- NpPt3 in P6_3/mmc: PBEsol mass per unit volume 19.86 g cm⁻³, energy above the convex hull of competing phases 20 meV/atom, electronic density of states at the Fermi level N(EF) 3.02 per eV per atom
- Ni4Pt3 in R3: r2SCAN mass per unit volume 15.13 g cm⁻³, energy above the convex hull of competing phases 49 meV/atom, crystal binding energy relative to isolated atoms 5.14 eV/atom, electronic density of states at the Fermi level N(EF) 1.11 per eV per atom
- Lu2ReAl3 in P63/mmc: r2SCAN mass per unit volume 9.20 g cm⁻³, energy above the convex hull of competing phases -28 meV/atom, crystal binding energy relative to isolated atoms 4.99 eV/atom, electronic density of states at the Fermi level N(EF) 0.48 per eV per atom
- La17CmO24Cl6 in P2/m: r2SCAN mass per unit volume 5.71 g cm⁻³, energy above the convex hull of competing phases 64 meV/atom, crystal binding energy relative to isolated atoms 6.60 eV/atom
- LiTl5Ag4S10 in Pc: r2SCAN+rVV10 mass per unit volume 5.93 g cm⁻³, energy above the convex hull of competing phases 21 meV/atom, crystal binding energy relative to isolated atoms 3.15 eV/atom
- BaVO2(SeO3)F in Pbca: r2SCAN mass per unit volume 4.36 g cm⁻³, energy above the convex hull of competing phases -23 meV/atom, crystal binding energy relative to isolated atoms 5.10 eV/atom
- Ca3SbN in P6_3/mmc: r2SCAN mass per unit volume 3.53 g cm⁻³, crystal binding energy relative to isolated atoms 3.95 eV/atom
- SmMgSi in I4/mmm: r2SCAN mass per unit volume 4.92 g cm⁻³, energy above the convex hull of competing phases 26 meV/atom, electronic density of states at the Fermi level N(EF) 0.43 per eV per atom